Within r2SCAN+rVV10, FrTlCl3 (Fm-3m, no. 225) is found to have a formation energy of -1.60 eV per atom.
VPd5Cu2 (Pbam, no. 55) was studied in DFT (r2SCAN), where its formation energy equals -0.17 eV per atom.
Within r2SCAN+U, ordered Ga0.5Al0.5VO3 (R3, no. 146) is found to have a formation energy of -2.61 eV per atom.
RbTiSbO4 (P21/m) was studied in DFT (r2SCAN), where its formation energy equals -2.34 eV per atom.
Within r2SCAN+U+rVV10, Cs2MoBrCl5 (I4mm) is found to have a formation energy of -1.69 eV per atom.
Within DFT (r2SCAN), Tl3B3Se10 (P-1) is found to have a formation energy of -0.29 eV per atom.
Ni2Zn (C2/m) was studied in DFT (r2SCAN), where its formation energy equals -0.14 eV per atom.
Within DFT (r2SCAN), Sc2CoZn3 (R-3m) is found to have a formation energy of -0.34 eV per atom.
BaMg2Zn2Sn2 (R-3m, no. 166) was studied in DFT (r2SCAN), where its formation energy equals -0.35 eV per atom.
BaPtAu3 (P63/mmc) was studied in DFT (r2SCAN), where its formation energy equals -0.53 eV per atom.
Within DFT (r2SCAN), RhPtAl2 (I4/mmm, no. 139) is found to have a formation energy of -1.08 eV per atom.
Within DFT (r2SCAN), Ta2Co3Ir3 (Pmmm) is found to have a formation energy of -0.41 eV per atom.